Computed values

* Fm-3m niobium carbide (100) on Fm-3m zirconium nitride (100): r²SCAN+rVV10 work per unit area to separate the interface into two free surfaces 3.75 J/m^2, shortest film–substrate distance 2.23 Å, contact potential difference 1.60 eV
* Im-3m vanadium(110) on C2/m Gd3BiO3(20-1): r²SCAN+rVV10 (remark: this method failed a lab check: work of separation) work per unit area to separate the interface into two free surfaces 2.59 J/m^2